[PET-MAD-S 1.6 (machine-learned potential)] In2AlAsSb2 (I-4m2): bulk modulus = 49 GPa